First-principles data

zinc-blende InP in F-43m
functional: DFT-r2SCAN
mean electron effective mass: 0.07 electron masses
expt.: electron mass 0.08 m_e (zincblende, 298 K)